Computed values

freestanding (100)-oriented tetragonal Hf0.5Zr0.5O2 (P42/nmc) thin film with a thickness of 8 cation layers, indexed with a = 3.6 Å, b = 3.6 Å, c = 5.2 Å, Hf and Zr on alternating planes, each surface with 1 × (2 Cl in place of one O) per 37 Å²
functional: PBEsol on r2SCAN+rVV10 geometries
remark: not checked against measurements
surface formation energy (mean of both faces, relative to the crystal and free HCl and H2O at 0 K): 0.46 J/m^2
E_rel w.r.t. bulk monoclinic P21/c, HCl(g) and H2O(g) at 0 K: 240.0 meV per cation
parent-crystal ΔE vs. bulk monoclinic (P21/c): 106.7 meV per cation
absolute difference in E_vac between the top and bottom surfaces: 0.00 eV

freestanding (110)-oriented tetragonal ZrO2 (P42/nmc) thin film with a thickness of 6 cation layers, Miller indices based on a 3.6 × 3.6 × 5.2 Å unit cell, each surface carrying 2 extra O in peroxide form per 26 Å² cell
functional: r2SCAN on r2SCAN+rVV10 geometries
remark: not checked against measurements; it may have no barrier to the lower form; only metastable
surface formation energy (mean of both faces, relative to the crystal and free O2 at 0 K): 1.86 J/m^2
relative energy ΔE taking the bulk m-phase (P21/c) and isolated O2 at 0 K as zero: 591.0 meV per cation
absolute difference in E_vac between the top and bottom surfaces: 0.01 eV